We ran r²SCAN on a two-dimensional crystal of CdSeMoO₆ and found that its calculated lowest direct bandgap is 3.833 eV. We ran TPSS on Ba₂GeTe₃ [P3̄m1] (cell parameters taken from Pb₂GeTe₃) and found that its calculated lowest direct bandgap is 0.518 eV. We ran HSE03 on ScGe₂SbTe₅ [P3m1] ((0001) plane strained biaxially by -1.5%) and found that its calculated lowest direct bandgap is 0.587 eV. We ran PBE0@PBE on cotunnite-type BaH₂ and found that its calculated lowest direct bandgap is 5.175 eV. When Ti₂SrPbO₆ [Fm3̄m] (cell parameters taken from BaSrTi₂O₆) is calculated with r²SCAN, the calculated lowest direct bandgap is 2.278 eV. When GeSi3O8 [R3m] is calculated with GGA-PBE, the calculated lowest direct bandgap is 4.757 eV. We ran HSE03 on BiSbTe3 [R3m] (+1.5% shear strain between [11-20] and [1-100]) and found that its calculated lowest direct bandgap is 0.282 eV. We ran rev-vdW-DF2 on CdSn₃S₄ [C2/m] and found that its calculated lowest direct bandgap is 0.633 eV.